| Crystal | Symmetry | Method | Formation energy [eV per atom] |
|---|---|---|---|
| Nb₄C₃N | Fmm2, #42 | GGA-PBEsol | -0.51 |